Simulation summary

formula, space group, case, method, result
Zr9O2N4, "P-3c1, No. 165", -, r²SCAN, phonon-limited resistivity at 300 K along the most conductive direction (r2SCAN) 48.16 μΩ cm
SrTi(BO3)2, R-3, -, r²SCAN, rigidity modulus 54 GPa; E 141 GPa
PtTe, R-3m, -, r2SCAN+D4, calculated density 10.98 g/cm³; density of states at the Fermi energy 0.486 per eV per atom
NdBN2, P21, (001) surface, r2SCAN+rVV10, surface energy γ 1.57 J/m2
VFe4CoSi2, "R3m, No. 160", -, r²SCAN, mean atomic volume 11.1 Å³/atom
ZnSb2, P21/c, "temperature: 600, bands: hse06, carriers: electrons, doping: 19", "AMSET without the carriers' screening of phonons (r2SCAN's bands fitted to HSE06's, with spin-orbit coupling)", "polar optical phonon scattering rate of electrons in the pure crystal at 600 K 15.5 per ps; n-type Seebeck coefficient S (10¹⁹ cm⁻³, 600 K, AMSET) -354 uV/K"
BSe, P63/mmc, -, HSE06+D3, calculated minimum vertical gap between the valence and conduction bands 3.58 eV; calculated band-gap energy (incl. SOC) 2.10 eV; calculated density 4.83 g/cm³; E_compound − E_competing phases 26 meV/atom
Cr4AlB4 (010) surface, "Immm, No. 71", spin polarisation off, GGA-PBEsol, surface energy γ 2.77 J/m2